DFT results

r2SCAN+rVV10 predicts that CaMg3Cd2Bi4 (P2/m) has a density of 6.75 g/cm³ and a cohesive energy of 2.42 eV/atom.

G₀W₀@HSE06 with spin-orbit coupling gives cadmium polonide (P6_3mc) an inversion energy by G0W0 (negative if inverted) of -0.67 eV and a margin of the class by G0W0 of 0.03 eV.

HSE gives AlWN3 (R-3) a theoretical least direct gap of 2.73 eV.

r2SCAN+rVV10 predicts that InZrSbO6 (P4_2nm) has a volume of 12 Å³ per atom.

r2SCAN+U predicts that Cu5O4 (P-1) has a largest atomic moment of 0.62 μB, a magnetisation of 0.00 T and a lead of parallel spins over the best other order of -40 meV per magnetic atom.

r2SCAN+U+rVV10 gives Bi2FePdO6 (P-1) a formation energy of -1.3 eV per atom.

r²SCAN predicts that Co6Ni6H5 (P-3m1) (remark: the magnetic order is undecided) has a largest atomic moment of 1.97 μB, a magnetisation of 1.01 T, a size of the spin polarisation at Fermi level of 36 % and a lead of parallel spins over the best other order of 0.0 meV per magnetic atom.

AFQMC on the volume (with the RPA's size correction) predicts that Mg3ZnO4 (Pm-3m) has a volume by AFQMC of 9.47 Å³ per atom, a correction by AFQMC to the volume of 0.6 % and a bulk modulus by AFQMC of 148 GPa.

r²SCAN gives Cr5ZnN2 (C2/m) a theoretical band gap of 0.0 eV.

r2SCAN+rVV10 predicts that Sc2TiSnO6 (P63/mcm) has a net magnetic moment of 0.0 μB per atom.

r2SCAN+rVV10 gives the (10-10) InGaSbAs surface (P3m1) a surface energy of 0.4 J/m².

r2SCAN+rVV10 gives CuCF6 (P2_1) a formation energy of -2.0 eV per atom.